Calculations on the complex formed by a titanium atom occupying a silicon lattice site and a silicon antisite on the carbon site in 4H-carborundum (4H polytype, charge +3, spin 1/2, on the quasi-cubic site of C and the quasi-cubic site of Si, about Cs symmetry, nucleus: Si with 3 C at 1.87 to 1.91 Å, 2.65 Å from the atom with the most spin, mean of 2 alike) with r2SCAN on HSE06 geometries (remark: the ground state is unsure; the isotropic part lacks core polarization) yield an A_iso(²⁹Si) of -51.7 MHz and an axial spin-dipolar term b of the ²⁹Si A-tensor (A∥ = a_iso + 2b) of -13.7 MHz.